## β-carborundum, S on the C site (S_C), charge state +1, 1 unpaired electron, free-carrier scattering neglected, defect concentration 1 × 10²⁰ cm⁻³, T = 300 K, RTA
PBEsol (partly with r2SCAN force constants) + T-matrix and Boltzmann transport results
remark: the same calculation in r2SCAN missed its lab check on dopants that give free carriers; the defect's scattering is probably a little low; leaves out scattering by the defect's spin or reorientation; may not be converged in the phonon mesh
frequency below which phonons contribute 50% of κ_L: 3.6 THz
cutoff phonon mean free path for 50% accumulation of κ_lat: 1000 nm

## single O vacancy in the near-interface region of an amorphous SiO₂/(2̄01)-oriented β-Ga₂O₃ structure, 1.0 Å into the β-Ga2O3 from interface 1, at a site bonded to 3 Ga + 1 Si
DFT-HSE06 results
remark: one site in one model; a metastable level; not converged with the cell's size; this method missed its lab check; includes rebonding
vertical level above valence band of β-Ga2O3 (charge +1 to +2): 2.63 eV
lattice relaxation energy following the vertical +1 → +2 transition: 1.30 eV
total mass-weighted displacement, +2/+1: 7.6 amu^½ Å

## In-Ga-Zn oxide (amorphous, 2:1:2 metal atomic ratio), O atom (neighbours Zn at 2.05 Å (which has 4 O), In at 2.08 Å (4 O), In at 2.10 Å (6 O), In at 2.17 Å (5 O); 2.25 Å from the defect) at an O vacancy (charge +2; the missing O was bonded to 1 In and 3 Zn; nearest metals Zn at 1.9 Å, Zn at 2.4 Å, Zn at 2.4 Å, In at 2.6 Å and Zn at 3.1 Å)
LAK with a full core hole on r2SCAN geometries results
remark: such values missed their lab check; a learned potential made the glass
defect-induced shift of the same atom's O K-edge onset: 0.40 eV
defect-induced shift of the same atom's O K-edge absorption centroid: -0.17 eV

## CF₃CHO(ads) → CF₃CO(ads) + H(ads) on Ir(111) at a N precoverage of 3.9 nm⁻², in-plane cell area 1.03 nm²
rev-vdW-DF2 results
remark: this method missed its lab check on clean surfaces' barriers; any barrier to entering the layer is left out
TS energy vs. gas-phase reactant: -0.63 eV

## In-Ga-Zn oxide (amorphous, 1:4:1 metal atomic ratio), O atom (neighbours Ga at 1.86 Å (which has 4 O), Ga at 1.96 Å (3 O), In at 2.14 Å (6 O); 2.28 Å from the defect) at an O vacancy (charge 0; the missing O was bonded to 3 Ga; nearest metals Ga at 1.2 Å, Ga at 1.7 Å, Ga at 3.0 Å, Zn at 3.1 Å and Ga at 3.5 Å)
r2SCAN ΔSCF results
remark: not checked against measurements; a learned potential made the glass
O 1s chemical shift in binding energy, referenced to the average of all O sites in the defect-free film: 0.16 eV

## surface obtained by adding 4.7 Cl atoms per nm² to bare W(110), recoil ejection of W from the surface, W given 13.31 eV along the outward surface normal, 10 W-W and 2 W-Cl bonds to the rest of the surface, Δz = 1.83 Å below the highest atom, 0.85 nm² cell, 0 K, single run
r2SCAN molecular dynamics results
attractive force drawing W back to the surface after 158.46 fs: 1.18 eV/Å
attractive force drawing W back to the surface after 203.11 fs: 0.77 eV/Å
attractive force drawing W back to the surface after 252.23 fs: 0.45 eV/Å
attractive force drawing W back to the surface after 314.75 fs: 0.14 eV/Å
attractive force drawing W back to the surface after 377.26 fs: 0.08 eV/Å

## Si vacancy near the SiO₂/relaxed Si₀.₅Ge₀.₅(001) interface, 0.8 Å into the Si0.5Ge0.5 from interface 2, at a site bonded to 1 Ge + 2 O + 1 Si
DFT-HSE06 results
remark: one site in one model; the defect moves or rebonds away from this site; this method missed its lab check
U_eff (q = -1): 0.35 eV

## amorphous In-Ga oxide (In:Ga = 2:1), In atom (with a share of the trapped electrons; neighbours O at 2.07, 2.17, 2.21 and 2.59 Å; nearest metal In at 2.76 Å; 4.67 Å from the defect) at interstitial H (charge -1; as a hydroxyl; nearest metals Ga at 2.5 Å, In at 2.5 Å, In at 2.9 Å, In at 2.9 Å and Ga at 2.9 Å)
HSE06 on r2SCAN geometries results
remark: such values missed their lab check, which had only other elements; a learned potential made the glass; metals trap two of the electrons, and in HSE06 such forms are almost never as stable as charge +1; includes a lasting rearrangement of the glass
indium-115 quadrupolar coupling C_Q: -392 MHz
electric-field-gradient (EFG) asymmetry η: 0.59

## reaction HfCp2NCl* → HfCp2N* + Cl* on Hf/N-terminated HfN(100)
harmonic transition-state theory on optB88-vdW//rev-vdW-DF2 results
remark: the same calculation in rev-vdW-DF2 missed its lab check on barriers; an adsorbate's ring lies on the surface, and has nearly left its metal
log10 of the reverse rate constant in s⁻¹ at 300 °C, per site at unit coverages: 0.8

## reaction AlI* → Al* + I* on Al-terminated Al3Ta(110) precovered with 17.2 Al per nm², in-plane cell area 1.4 nm²
optB88-vdW//rev-vdW-DF2 results
remark: the same calculation in rev-vdW-DF2 missed its lab check on clean surfaces' barriers; the surface itself rearranges; the clean surface's value is doubtful
ΔΔE_TS (covered − clean, each vs. gas phase): 0.16 eV

## interstitial W inside the layer in free-standing monolayer WSi2N4
rev-vdW-DF2 results
remark: such values missed their lab check
transition level ε(2+/+) measured from the VBM: -0.58 eV
transition level ε(2+/+) measured down from the CBM: 2.66 eV
Fermi-level position of the +2/+1 charge-state transition, with the vacuum level as zero: -5.92 eV
transition level ε(-/2-) measured from the VBM: 2.52 eV
transition level ε(-/2-) measured down from the CBM: -0.44 eV
Fermi-level position of the -1/-2 charge-state transition, with the vacuum level as zero: -2.83 eV

## Rh interstitial defect in hydrogenated amorphous silicon nitride with excess Si (SiN:H, 13 at.% H), most stable site in each amorphous cell, cell-averaged
DD-PBE0 on r2SCAN geometries results
remark: not checked against measurements; the glass is a bond-switching model; a charge between them is left out, as it didn't stay on the guest
transition level ε(3+/+) measured from the VBM: 0.30 eV

## β-Ga2O3 (C2/m), N on O's site next to S on O's site, in its lowest form at each charge
DFT-r2SCAN results
remark: not checked against measurements
V_rel (q = -1, E_F = VBM): 14.5 Å³
relaxation volume at charge -1, Fermi level at the bottom of the conduction band: 7.3 Å³
change in formation energy per unit tensile biaxial strain in the (001) plane for charge state -1 with the Fermi level at the valence band maximum: -170 meV/%
slope of defect formation energy vs. tensile strain, uniaxial stress along [100], charge -1, Fermi level at the valence band edge: -31 meV/%

## tantalum(III) nitride (P6̄m2), free-standing (112̄0) nanofilm (thickness 2.94 nm), 20-layer slab at 300 K, current in the [11̄00] direction
RPBE on rescaled r2SCAN geometries results
remark: not checked against measurements
conductance per unit width in the ballistic limit (Fermi energy shifted by -0.2 eV): 4.91 G₀/nm
conductance per unit width in the ballistic limit (Fermi energy shifted by -0.1 eV): 3.78 G₀/nm
conductance per unit width in the ballistic limit (Fermi energy shifted by +0.1 eV): 2.56 G₀/nm
conductance per unit width in the ballistic limit (Fermi energy shifted by +0.2 eV): 3.91 G₀/nm

## Ti(CH₃)Cl₃* + AlCl₃* → Ti(CH₃)Cl₂* + AlCl₄* on Al₃Ti(110) (Al termination)
rev-vdW-DF2 results
remark: further bonds break past the saddle
Ti-Cl bond length in the transition state (breaking bond): 3.43 Å
length of the forming Cl-Al bond in the transition state: 2.36 Å
ν‡ (magnitude of the imaginary frequency, fixed slab): 62 cm^-1
Bader charge on the adsorbate in the transition state (net): -3.05 e
zero-point energy correction to the forward activation energy: -0.02 eV

## abstraction reaction Nb(CH₃)₃Cl₂ + SiCl₃ → Nb(CH₃)₃Cl + SiCl₄ in the gas phase
ωB97X-D3(BJ) results
Hirshfeld charge of Nb in the first product: 0.73 e
interatomic distance R(Si-Cl) of the newly created bond in the second product: 2.02 Å
Mayer bond index for the Si-Cl bond formed in the second product: 1.25
Hirshfeld partial charge q(Si) in the second product: 0.34 e